DFT results

DFT-r2SCAN run on yttrium orthoscandate (YScO3) in Ibca finished: bulk modulus B0 = 162 GPa
DFT-r2SCAN run on BaMgRuGa2 in P4/mmm finished: bulk modulus B0 = 69 GPa
r2SCAN+rVV10 run on ordered Cd0.5Zn0.5Te in P-4m2 finished: bulk modulus B0 = 47 GPa
r2SCAN+rVV10 run on AgSn5Sb4 in I4/mmm finished: bulk modulus B0 = 59 GPa
DFT-r2SCAN run on ScPd2Au6 in C2/m finished: bulk modulus B0 = 152 GPa
DFT-r2SCAN run on YbCuSb2 in P4/nmm finished: bulk modulus B0 = 60 GPa
DFT-r2SCAN run on Sc2VRu3 in Cmmm finished: bulk modulus B0 = 185 GPa
DFT-r2SCAN run on Mg4P6N12Se in I-43m finished: bulk modulus B0 = 152 GPa
DFT-r2SCAN run on CdZnS2 in Pna21 finished: bulk modulus B0 = 69 GPa
DFT-r2SCAN run on KGaAs2O7 in P-1 finished: bulk modulus B0 = 54 GPa
DFT-r2SCAN run on MnPt3 in I4/mmm finished: bulk modulus B0 = 223 GPa
DFT-r2SCAN run on ZrCuGa2 in P4/mmm finished: bulk modulus B0 = 122 GPa
r2SCAN+U run on MnInZrF7 in Cmcm finished: bulk modulus B0 = 69 GPa
DFT-r2SCAN run on CrRh in Pmma finished: bulk modulus B0 = 177 GPa
r2SCAN+rVV10 run on C32H32N2O2 in P-1 finished: bulk modulus B0 = 14 GPa
DFT-r2SCAN run on MgTiPdPt in F-43m finished: bulk modulus B0 = 157 GPa